Calculated properties

DFT (PBE) gives the (10-10) surface of PtNiTe2 (P-3m1) (10.8 Å film) a specific surface energy of 0.39 J/m².

PET-MAD-S 1.6 (machine-learned potential) gives a (10-10)-oriented surface of potassium hexafluoroplatinate(IV) (K2PtF6) (P-3m1) (10.2 Å film) a specific surface energy of 0.28 J/m².

r2SCAN meta-GGA predicts that a (110)-oriented cubic strontium fluoride surface (10.2 Å film) has a specific surface energy of 0.65 J/m². When SrF2 (fluorite, Fm-3m) is measured, the surface energy is 0.42 J/m² (controlled cleavage).

SevenNet-l3i5+D3(BJ) (machine-learned potential) gives a (0001)-oriented ScInO3 surface (R-3) (19.4 Å film) a specific surface energy of 1.34 J/m².